## NaLiGa2Se4 [I-4]
r2SCAN results
remark: without LO-TO splitting
highest zone-center phonon: 269 cm-1

## Na2HgSiSe4 [I-42m]
HISS results
remark: without LO-TO splitting
highest zone-center phonon: 454 cm-1

## BaRu2SiP [I4mm]
PET-OMat-S (machine-learned potential) results
elastic constant C44: 39.45 GPa
Poisson's ratio (Hill average): 0.233
longitudinal speed of sound in a polycrystal: 4.660 km/s
transverse speed of sound in a polycrystal: 2.750 km/s
elastic Debye temperature: 330.7 K

## Ti2AgAl3 [Cmmm]
r2SCAN+SOC results
density of states within about 0.2 eV of the Fermi level: 0.480 states/eV per atom